At the level of a mean-field microkinetic model on RPBE//rev-vdW-DF2 (worse than guessing on published processes), thermal ALD of Ni2Al3 on Al-terminated Ni2Al3(10-11) from Ni(dmap)2, then Al(CH3)3 (doses: 10 Pa for 2 s then 100 Pa for 10 s, with 5 s purges, dmap: 1-dimethylamino-2-propoxide) (remark: this model missed its lab check; growth from the precursor alone may be false; the precursor already loosens a ligand as it lands; the model has no sink for the precursor's carbon, so any that stays limits growth; saturation is unsure, as dense layers rebuild the surface; no growth of Ni2Al3, with solid C favoured; that may be false, as this functional puts deposition too far uphill; the co-reactant alone keeps depositing its own metal; a gap in growth may be false, as a full layer can jam in the model) shows a net Al gain per ALD cycle at a substrate temperature of 300 °C of 0.31 atoms/nm² and a net Ni gain per ALD cycle at a substrate temperature of 300 °C of 0.00 atoms/nm².

At the LAK on r2SCAN geometries level, an O atom (bonded to 2 Ga and 1 Zn; 3.18 Å from the defect) at an O vacancy holding two H (charge +2; as one H on metal and a hydroxyl; the missing O was bonded to 2 Ga and 1 Zn; nearest metals Ga at 1.8 Å, Zn at 2.2 Å, Ga at 2.9 Å, Zn at 3.1 Å and Ga at 3.2 Å) in amorphous Ga-Zn oxide (Ga:Zn = 1:1) (remark: such values missed their lab check; a learned potential made the glass) shows a ¹⁷O NMR quadrupolar coupling parameter C_Q of 5.04 MHz.

According to DFT-r2SCAN, P21/c HfO2 co-doped with 6.25% La on the cation sublattice and 3.12% H on the anion sublattice (fully relaxed, single Hf30La2O62H2 SQS) (remark: not checked against measurements) has a direction-averaged optical permittivity of 4.57.

At the HSE06 ΔSCF on r2SCAN+rVV10 geometries level, a C atom (bonded to 2 H, N and C; C-N 1.51 Å, C-C 1.52 Å) of intact adsorbed Hf(NEt2)4 on amorphous SiO2 surface with F at an areal density of 4.1 atoms/nm² (coverage 0.69 × 10¹⁴ cm⁻²) (remark: its lab check passed, but had no case like this; one small patch, and a learned potential made the glass; the surface is metastable, as it has a lower form) shows a C 1s BE (vs. E_vac of the adsorbate-free surface, one-point calibration to experiment) of 291.82 eV.

At the DFT-HSE06 level, a complex of zirconium-site lanthanum and a missing oxygen atom in zircon (ZrSiO4) (charge 0, spin 1/2, about Cs symmetry, nucleus: Zr with 8 O at 2.10 to 2.28 Å, 3.64 Å from the atom with the most spin) (remark: this charge is never the stable one; the isotropic part is numerically unsure by about 3 MHz; the isotropic part lacks core polarization) shows a zirconium-91 principal hyperfine coupling (smallest in magnitude) of -13.5 MHz, a zirconium-91 principal hyperfine coupling (intermediate in magnitude) of -13.6 MHz and a ⁹¹Zr hyperfine interaction tensor eigenvalue of greatest magnitude of -20.5 MHz.

According to r2SCAN+rVV10 on rescaled rev-vdW-DF2 geometries, S adsorbed on Si-terminated NbSi2(10-12) (1.0 S/nm², most stable site) (remark: the same calculation in rev-vdW-DF2 missed its lab check on pure metals) has a binding energy of S on the surface with respect to gaseous H2S − H2 (negative when exothermic) of -2.18 eV.

At the HSE06 on r2SCAN geometries level, a Zn atom (neighbours O at 2.02, 2.05, 2.06 and 2.06 Å; H at 1.74 Å; nearest metal In at 2.99 Å; 1.74 Å from the defect) at interstitial H (charge -1; as H on metal; nearest metals Zn at 1.7 Å, In at 1.8 Å, In at 2.8 Å, In at 2.8 Å and Ga at 3.4 Å) in amorphous InGaZnO_x (In/Ga/Zn molar ratio 3/1/2) (remark: such values missed their lab check; a learned potential made the glass; usually not the lowest form at this charge) shows a C_Q (e²qQ/h) of ⁶⁷Zn of 13.5 MHz and an asymmetry parameter of the nuclear quadrupole interaction of 0.79.

At the PBEsol + Kubo-Greenwood level, Ru72W18N10 (amorphous) (simulated melt quench, clamped nuclei) (remark: the same calculation in r2SCAN missed its lab check on glasses; a learned potential made the glass) shows a resistivity at 0 K of 112 μΩ·cm.

According to HSE06 on r2SCAN+rVV10 geometries, perovskite CaTiO3 with 4 K on the Ca site and 4 Nb on the Ti site in 8 formula units (space group P1, single quasi-random configuration, relaxed stress-free cell) (remark: not checked against measurements) has a computed energy band gap of 3.36 eV.

At the PBEsol ΔSCF on HSE06 geometries level, an O atom (bonded to 3 Si at 1.74 to 1.96 Å; 4.2 Å from the defect's centre; 1.8 Å into the amorphous SiO2 from the interface) at an O vacancy (charge +2; 5.1 Å into the amorphous SiO2 from the interface) in a stack of SiO2 film on Si3N4 (remark: atoms' shifts narrowly missed their lab check; one small model of the interface; a final state kept from drawing electrons into an empty level) shows a defect-induced shift in the O 1s binding energy of the same atom of 2.71 eV, an initial-state component of the O 1s CLS vs. the same atom in the defect-free cell of 3.22 eV and a contribution of final-state screening to the oxygen 1s XPS shift compared with the same atom without the defect of -0.51 eV.

According to TASK on r2SCAN geometries, Te-doped BAs (F-43m, 3.12% of As sites substituted, 1.1×10²¹ cm⁻³) (periodic dopants in the neutral charge state, lattice vectors of the r2SCAN-relaxed undoped host, spin-orbit effects omitted) (remark: not checked against measurements) has a Fermi level position with respect to the conduction band edge (EF − Ec) of 0.306 eV.

According to HSE06 ΔSCF on r2SCAN geometries, Al on Si's site next to interstitial C in 4H-SiC [P63mc] (4H polytype, charge +1, on the Si site with 4 C at 1.89 to 1.90 Å and the C site with 4 Si at 1.89 Å, atom: Al with 5 C at 1.93 to 2.46 Å, part of the defect) (remark: such values missed their lab check, which had only other elements) has an Al 2p core-level binding energy shift relative to substitutional Al on the Si site in charge state -1 of 1.48 eV.

At the r2SCAN+rVV10//rev-vdW-DF2 level, Ir(C2H4)2Cp adsorbed on Ir(111) precovered with 5.6 NH per nm² (slab cell with a surface area of 1.61 nm²) (remark: the same calculation in rev-vdW-DF2 missed its lab check on clean surfaces; the search may have missed a lower arrangement of the layer; it binds differently on the clean surface) shows a weakening of adsorption relative to the clean surface (positive if weaker) of 0.28 eV.

According to DFT-PBEsol, Cu/Pt(111) (single adatom, 3% biaxial compression) (remark: the same calculation in r2SCAN+rVV10 missed its lab check on metal adatoms) has an atomic adsorption energy with respect to the isolated atom (negative means binding) of -3.477 eV.

According to HSE06+D3(BJ), a Se vacancy with added F near the interface of h-BN on monolayer WSe2 (1.6 Å into the monolayer WSe2 from interface 1) (remark: one site in one model) has a net magnetic moment (spin only) in charge state -2 of 1 μB, a shortest bond length of the F atom, to W, charge state -2 of 2.189 Å, an IAO atomic charge of F for the defect in charge state -2 of -0.57 e and a Hirshfeld spin population of the most spin-polarized atom, W, charge state -2 of 0.46 μB.

According to r2SCAN on HSE06 geometries, Mn on Ti's site in tetragonal SrTiO3 [I4/mcm] (charge 0, spin 3/2, about C1 symmetry, nucleus: Ti with 6 O at 1.87 to 2.04 Å, 3.87 Å from the atom with the most spin, mean of 3 alike) (remark: some of the distortion may be the host's own; its structure isn't quite that of the measured centre) has an atomic spin population (Voronoi partitioning) of 0.002 electrons.

According to PBEsol on HSE06 geometries, a Si dangling bond (backed by one Ge, one O and one Si) with added F (charge 0; 0.2 Å into the Si0.75Ge0.25 from the Si0.75Ge0.25/SiO2 interface at the channel's upper face; nearest its centre are F at 0.8 Å, Si at 0.8 Å and O at 2.1 Å) in a stack of HfO2/SiO2 on Si0.75Ge0.25(001) strained to Si (remark: atoms' shifts narrowly missed their lab check; one small model of the interface; the alloy is an ordered stand-in) has a defect-induced initial-state Si 2p core-level shift for one atom 0.8 Å from the defect center of 0.71 eV, a defect-induced initial-state O 1s core-level shift for one atom 2.1 Å from the defect center of 0.15 eV, a defect-induced initial-state Ge 2p core-level shift for one atom 2.6 Å from the defect center of 0.01 eV, a defect-induced initial-state Si 2p core-level shift for one atom 2.7 Å from the defect center of -0.01 eV, a defect-induced initial-state O 1s core-level shift for one atom 2.9 Å from the defect center of -0.11 eV and a defect-induced initial-state O 1s core-level shift for one atom 3.1 Å from the defect center of -0.09 eV.

According to HSE06 on r2SCAN geometries, an O atom (bonded to 1 In and 2 Ga; 3.87 Å from the defect) at an O vacancy with one H 2.3 Å away (charge -1; as H on metal; the missing O was bonded to 1 In, 1 Ga and 1 Zn; the metals nearest to the vacant site are Ga at 1.6 Å, In at 1.8 Å, Zn at 2.6 Å, Zn at 2.9 Å and Ga at 3.4 Å) in amorphous InGaZnO_x (In/Ga/Zn molar ratio 2/1/1) (remark: such values missed their lab check; a learned potential made the glass; metals trap two of the electrons, and in HSE06 such forms are almost never as stable as charge +1) has a ¹⁷O NMR quadrupolar coupling parameter C_Q of 5.19 MHz.

According to transition-state theory on HSE06-D3(BJ)//r2SCAN+rVV10, the ligand transfer F* + SiHCl(CH3)2 → H* + SiFCl(CH3)2, which hands H to a top Zr atom (originally bonded to 6 F) on (100) surface of β-ZrF4 (1.54 nm² slab cell) (remark: r2SCAN+rVV10 missed its lab check on barriers; a lower path may exist; the products lie above the transition state) has a log10 of the rate in s⁻¹ at which a free site reacts over the barrier with the gas at 1 Torr, 150 °C of -3.9, a log10 of the rate in s⁻¹ at which a free site reacts over the barrier with the gas at 1 Torr, 250 °C of -3.3, a log10 of the rate in s⁻¹ at which a free site reacts over the barrier with the gas at 1 Torr, 350 °C of -2.8, a log10 of the unimolecular rate constant in s⁻¹ at 150 °C, adsorbed state to transition state of 0.8, a log10 of the unimolecular rate constant in s⁻¹ at 250 °C, adsorbed state to transition state of 2.9 and a log10 of the unimolecular rate constant in s⁻¹ at 350 °C, adsorbed state to transition state of 4.3.

According to DFT-r2SCAN, a Ga atom (bonded to 5 O; 2.33 Å from the defect) at interstitial H (charge -1; as a hydroxyl; nearest metals Zn at 2.3 Å, Ga at 2.3 Å, In at 2.5 Å, Ga at 2.8 Å and Ga at 3.0 Å) in amorphous In-Ga-Zn oxide (In:Ga:Zn = 1:4:1) (remark: not checked against measurements; a learned potential made the glass; metals trap two of the electrons, and in HSE06 such forms are almost never as stable as charge +1; without the cell's charged background, about 0.2 eV higher per unit of positive charge; with the core hole its sign may differ) has an initial-state Ga 1s binding energy relative to the average for gallium in the defect-free film of -0.26 eV and an initial-state Ga 1s core-level binding energy shift relative to the same atom in the defect-free structure of -0.06 eV.

According to r2SCAN+rVV10//rev-vdW-DF2, the reaction Ta(CH3O)N* + H* → TaN* + CH3OH* on N-terminated ε-TaN(10-11) (remark: the same calculation in rev-vdW-DF2 missed its lab check; a much lower path may exist) has an activation energy relative to the separately adsorbed reactants of 3.19 eV.

At the rev-vdW-DF2 level, NH2 adsorbed on Al/Cu-terminated η2-CuAl(001) (axes b < c < a) (remark: this method missed its lab check) shows a ΔE_form (ref. NH3(g) and H2(g)) of -1.26 eV.

At the r2SCAN+rVV10 level, the ligand transfer F* + AlCl(CH3)2 → CH3* + AlFCl(CH3), which hands CH3 to a top Hf atom (originally bonded to 6 F; already with 2 CH3 in place of as many F) on HfF4(100) (1.52 nm² slab cell) (remark: this method missed its lab check on barriers; a lower path may exist; other bonds change too; the barrier may be largely the molecule's release from another site) shows a backward barrier from the adsorbed product state of 1.18 eV.

At the DFT-HSE06 level, a complex of yttrium-site calcium and a missing oxygen atom in bixbyite Y2O3 (charge-state-specific ground-state geometry) (remark: the supercell may bias an open shell's anisotropy; not checked against measurements) shows an algebraically smallest eigenvalue of Pij, the elastic dipole tensor, in the 0 charge state (positive if the crystal expands) of 2.0 eV, a second-largest principal component of the elastic dipole tensor for charge state 0 (positive if the defect expands the lattice) of 2.4 eV and a P1 in the 0 charge state (elastic dipole principal values ordered P1 ≥ P2 ≥ P3, positive for dilatation of the crystal) of 2.9 eV.

According to r2SCAN+rVV10, an individual Pb atom on the (100) surface of Rh (remark: this method missed its lab check on metal adatoms; the program warned about an electronic state) has an atomic adsorption energy with respect to the isolated atom (negative means binding) of -5.085 eV.

At the DFT-HSE06 level, S on N's site next to a vacancy of Al in wurtzite AlN [P63mc] (charge +1, spin 3/2, about Cs symmetry, nucleus: Al with 4 N at 1.88 to 1.90 Å, 1.9 Å from the atom with the most spin, mean of 2 alike) (remark: the ground state is unsure) shows a ²⁷Al quadrupolar coupling constant of 4.55 MHz, a nuclear quadrupole coupling asymmetry η of 0.12, an atomic spin population (Voronoi partitioning) of 0.003 electrons, a site-projected net spin of s character (PAW sphere) of -0.003 electrons, a p contribution to the site's PAW-sphere spin magnetisation of -0.004 electrons and a d-projected spin magnetization within the atom's PAW sphere of 0.004 electrons.

According to DFT-r2SCAN, Co on Ge's site in rutile GeO2 [P42/mnm] (net spin 1 μB at charge 0 and 0 μB at charge -1) (remark: a lower electronic state was found; from an extrapolated curve; such barriers missed their lab check, and real ones can be far lower) has a classical barrier for hole capture at charge state -1 (configuration-coordinate diagram) of 0.02 eV.

At the RPBE//rev-vdW-DF2 level, Si3H8* scission to SiH3SiH2SiH2* + H* on Si-terminated PtSi (011) (axis convention b < a < c) precovered by 15.8 Si nm⁻² (slab cell with a surface area of 1.58 nm²) (remark: the search may have missed a lower arrangement of the layer; the clean surface was searched harder than the layer) shows a change in apparent activation energy relative to the clean surface, both measured from the gas phase of 0.34 eV.

At the RPBE on r2SCAN+rVV10 geometries level, a ferroelectric Pca2_1 ZrO2(001) film sandwiched between W(110) electrodes under short-circuit conditions (8 cation planes thick, bcc W strained to fit the film, abrupt single-domain model, polarization counted from cubic fluorite, with 1 O added for each outermost cation at its top interface, polarized toward the top interface) (remark: the same calculation in HSE06 missed its lab check) shows a conduction-band offset from the electrode Fermi level (P away from the interface) of 1.33 eV, a conduction-band offset from the electrode Fermi level (P toward the interface) of 1.13 eV, a depth of the valence-band maximum below the electrode Fermi level (P away from the interface) of 2.61 eV and a hole barrier height for polarization directed toward the interface of 2.81 eV.

According to B2GP-PLYP-D3(BJ)//ωB97X-D3(BJ), the gas-phase dissociative ionization e⁻ + Cu(dmae)2 → Cu(dmae)⁺ + dmae + 2 e⁻ (dmae: 2-dimethylaminoethoxo) (remark: not checked against measurements) has a thermochemical threshold at 0 K of 10.95 eV.

At the r2SCAN with a full core hole level, an O atom (neighbours Ga at 1.82 Å (which has 4 O), Ga at 1.92 Å (5 O), Ga at 1.98 Å (5 O)) in a-GaZnO (Ga:Zn = 5:1) (defect-free, melt-quenched sample 6, broadened by 1 eV, energy scale aligned to the experimental peak of ZnO) (remark: not checked against measurements; a learned potential made the glass) shows an O K-edge XAS peak cross-section (1st of 3 peaks) of 1.09 Mb, an O K-edge XAS intensity at the top of peak 2 of 3 (as a cross section) of 0.92 Mb and an O K-edge XANES peak cross-section (peak 3 of 3) of 0.54 Mb.

At the DD-PBE0 on HSE06 geometries level, gallium-site platinum in zinc blende GaP (charge -2, spin 1/2, about Cs symmetry, nucleus: Ga with 4 P at 2.32 to 2.38 Å, 3.72 Å from the atom with the most spin, mean of 3 alike) shows an atomic spin population (Voronoi partitioning) of 0.025 electrons.